| formula | system | functional | remark | VBM depth below the mean vacuum level of the two faces [eV] | E_vac − E_CBM averaged over both faces [eV] | calculated band gap E_g (counting any surface states) [eV] |
|---|---|---|---|---|---|---|
| Pbcn Hf₀.₅Zr₀.₅O₂ (101) slab in vacuum (8 cation layers) | Miller indices referred to a 4.9 × 5.7 × 5.2 Å cell, alternating Hf and Zr planes, 3 H₂O adsorbed per 41 Å² cell on each surface | one-shot HSE06 on r2SCAN+rVV10 orbitals and geometries | not checked against measurements; sensitive to the arrangement of H; the k-mesh can miss a band edge | 7.00 | 0.73 | 6.27 |